First-principles data

- Si(100)-2×1 surface saturated with H–Si–Si–NH2 dimers, all oriented the same way within a row, S atom (in F4S, which has no bond to the surface; bonded to 4 F) of reacted SF6 (split into F4S (with no bond to the surface) and 2 × F (on Si)), surface concentration Γ = 0.85 nm⁻²: r2SCAN ΔSCF on r2SCAN+rVV10 geometries (remark: not checked against measurements; other products may be lower) initial-state part of the S 2p3/2 shift (relative to S bonded to 6 F in gaseous SF6) -3.96 eV